First-principles data

1. Mo₃ReS₈ (space group P6̄m2): PBE+D3(BJ) unit-cell parameter a 3.146 Å, cell parameter along the c axis 24.00 Å, theoretical density 5.897 g/cm³, average distance from each atom to its closest neighbor 2.398 Å, shortest S–X distance (X in the first shell) 2.397 Å, distance from S to its farthest first-shell neighbor 2.400 Å
2. ErNbO₄ (space group I4̄m2): SevenNet-0 (machine-learned potential) atomic volume 15.0 A^3/atom
3. IrNi3CuAl5 (space group P4mm): SevenNet-0 (machine-learned potential) atomic volume 12.8 A^3/atom
4. In₂GaAlO₆ (space group Cm), +2% biaxial strain in the (001) plane: LDA reciprocal of the direction-averaged inverse hole effective mass 3.026 m0
5. AlBN₂ (space group Cm), +1.6% biaxial strain in the (100) plane: PBE computed direct band gap 3.278 eV
6. ordered AlSb₀.₇₅P₀.₂₅ (space group P4̄3m): PBEsol G_VRH 32.32 GPa, Young's modulus (Voigt–Reuss–Hill average) 82.24 GPa, stiffness matrix element C11 90.32 GPa, stiffness matrix element C12 45.23 GPa, stiffness matrix element C44 41.13 GPa
7. HfZrTi₂Se₈ (space group Pmm2), +3.6% shear strain between [100] and [010]: GFN1-xTB (tight binding) (remark: doubtful: it relaxed to a cell whose proportions differ from the given one's by over 8%) E_strain 2.120 meV atom⁻¹, τ 0.791 GPa
8. TeMoO6 (space group P4/mmm): PBEsol theoretical density 4.882 g/cm³, average distance from each atom to its closest neighbor 1.890 Å, unit-cell parameter a 3.789 Å, cell parameter along the c axis 7.571 Å, mean Te-site bond distance (CN = 6) 1.897 Å
9. Ti₂NbVO₈ (space group Cm), -1% biaxial strain in the (001) plane: PBEsol unit-cell parameter a 12.21 Å, cell length b 3.740 Å, cell parameter along the c axis 6.612 Å, theoretical density 4.224 g/cm³, average distance from each atom to its closest neighbor 1.853 Å, shortest Ti–X distance (X in the first shell) 1.828 Å
10. CdTe: r2SCAN Poisson's ratio (Voigt–Reuss–Hill average) 0.344, polycrystalline P-wave velocity 3.236 km s⁻¹, v_t (polycrystal) 1.580 km s⁻¹, θ_D^el 161.0 K; vs measured: Poisson's ratio = 0.4, longitudinal speed of sound = 3.4 km/s (zincblende, 300 K), transverse speed of sound = 1.7 km/s (zincblende, 300 K), Debye temperature = 158 K (sphalerite, best fit to thermal property data)
11. Pb₃Sn₂S₂Se₃ (space group R3m): PBEsol formation energy per atom -0.50 eV per atom
12. GeSc₂Te₄ (space group I4̄m2): PBEsol computed energy band gap 0.15 eV
13. Si₅C₃Ge₂ (space group R3m), +2% biaxial strain in the (0001) plane: GFN1-xTB (tight binding) atomic volume 15.8 A^3/atom
14. TaTi2Al6 (space group C222), at 5 GPa: PET-MAD-S 1.6 (machine-learned potential) atomic volume 15.7 A^3/atom
15. NaMnSb (space group P4/nmm), +2% uniaxial strain along [110]: PBEsol net spin moment 0.00 μB/atom
16. YPt2Ga2 (space group I4/mmm), -1.5% biaxial strain in the (110) plane: PBE (remark: doubtful) E_strain 2.087 meV atom⁻¹
17. hcp Al (space group P6₃/mmc): LDA N(E) within ~0.2 eV of E_F 0.405 states/eV per atom, ⟨v_F⟩ 15.11 10⁵ m/s
18. NbAl₅ (space group P6₃22), -1.6% uniaxial strain along [0001]: AM05 E_strain 1.669 meV atom⁻¹, uniaxial stress (tension positive) -2.436 GPa
19. Al₃B₅N₈ (space group Pmm2): PET-MAD-S 1.6 (machine-learned potential) (remark: doubtful: it includes the strain energy of another functional's geometry) formation energy per atom -1.02 eV per atom
20. NaYBiI (space group P4/mmm): PBE (remark: doubtful) N(E) within ~0.2 eV of E_F 0.054 states/eV per atom
21. KAlHf₂O₆ (space group P4/mmm): revTPSS (remark: doubtful: it includes the strain energy of another functional's geometry) formation energy per atom -2.45 eV per atom
22. ZnSnO₃ (space group R3c), +3% biaxial strain in the (0001) plane: LDA (remark: doubtful) reciprocal of the direction-averaged inverse hole effective mass 3.068 m0
23. Cd₃Sn₂MgO₆ (space group P4mm): r2SCAN (remark: doubtful: it includes the strain energy of another functional's geometry) formation energy per atom -1.19 eV per atom
24. La₂FeAlO₆ (space group P4/mmm): MACE-MPA-0 (machine-learned potential) G_VRH 101.2 GPa, Young's modulus (Voigt–Reuss–Hill average) 254.8 GPa, stiffness matrix element C11 318.6 GPa, stiffness matrix element C12 100.6 GPa, stiffness matrix element C13 113.2 GPa, stiffness matrix element C33 293.6 GPa
25. LuVB₂O₆ (space group R3̄): r2SCAN net spin moment 0.20 μB/atom
26. Fe2SbTe (space group P-6m2): PET-OMat-S (machine-learned potential) formation energy per atom 0.06 eV per atom
27. BiScSeTe2, sheet, +4.8% uniaxial strain along a shortest lattice vector: PBEsol ionization energy 5.55 eV
28. Pb₃Si₅ (space group P3m1): r2SCAN N(E) within ~0.2 eV of E_F 0.234 states/eV per atom
29. SnSTe, 2D form, +1% biaxial strain in its plane: PBE computed energy band gap 0.00 eV
30. InGaAl₂N₄ (space group Aem2): PET-OMAD-S (machine-learned potential) ΔE vs. Pmm2 order 1.631 meV atom⁻¹
31. CuNi3 (space group Pm-3m), at 6 GPa: EAM (force field) lowest optical-branch frequency at the BZ center (negative for an imaginary mode) 215.0 cm-1
32. CdZn₂Te₃ (space group P3m1), +2% uniaxial strain along [1-100]: LDA reciprocal of the direction-averaged inverse hole effective mass 0.177 m0, E_strain 1.914 meV atom⁻¹, uniaxial stress (tension positive) 1.065 GPa